{"formula": "AlIn₂N₄Sc", "sg": "No. 8", "case": "uniaxial strain ε = +2% along [100]", "xc": "AM05", "hole effective mass (harmonic mean over directions) [mₑ]": 1.725, "strain energy per atom [meV/atom]": 2.707, "uniaxial stress (+ tensile, − compressive) [GPa]": 3.283}
{"formula": "Li₂NbO₆Ta", "sg": "No. 146", "xc": "LDA", "hole effective mass (harmonic mean over directions) [mₑ]": 2.131}
{"formula": "HfSnO4", "sg": "P2/c", "xc": "PBE", "hole effective mass (harmonic mean over directions) [mₑ]": 2.078}
{"formula": "O₄SiSn", "sg": "No. 65", "case": "pressurized to 6 GPa", "xc": "PW91", "hole effective mass (harmonic mean over directions) [mₑ]": 1.374}